First-principles data

According to r2SCAN with semicore states, a Ga atom (bonded to 4 O at 1.81 to 1.91 Å) (the 3rd highest in coupling of 3 such) in low-density amorphous structure of InGaZnO₄ at 4.75 grams per cubic centimetre (quenched, defect-free, sample ID 6) (remark: such values missed their lab check; a learned potential made the glass) has a ⁷¹Ga quadrupole coupling constant (C_Q) of -16.7 MHz.